Computed values

Formula, Symmetry, Case, Functional, Remark, Result
calcium rhodium boride Ca2Rh5B4, "Fmmm, orthorhombic", "r2SCAN structure, axes a < b < c", LAK + Boltzmann transport with a constant relaxation time, the same calculation in r2SCAN missed its lab check on Hall coefficients for a constant mean free path, "ordinary Hall coefficient R_0 at 295 K in a weak field parallel to a (negative for electron-like carriers) 3.99 ×10⁻¹⁰ m³/C; ordinary R_H at 295 K (H ∥ b, low-field limit, negative if electron-like) 6.93 ×10⁻¹⁰ m³/C; low-field ordinary Hall coefficient R_H at 295 K for B ∥ c 4.76 ×10⁻¹⁰ m³/C; orientation-averaged normal Hall coefficient at 295 K (low field, negative for n-type conduction) 5.23 ×10⁻¹⁰ m³/C"
PtAg3, Pm-3m, -, DFT (PBEsol), not checked against measurements, areal ballistic conductance for transport normal to the (001) plane 0.736 ×10¹⁵ S/m²; areal ballistic conductance for transport normal to the (110) plane 0.795 ×10¹⁵ S/m²; areal ballistic conductance for transport normal to the (111) plane 0.779 ×10¹⁵ S/m²; direction-averaged specific Sharvin conductance 0.770 ×10¹⁵ S/m²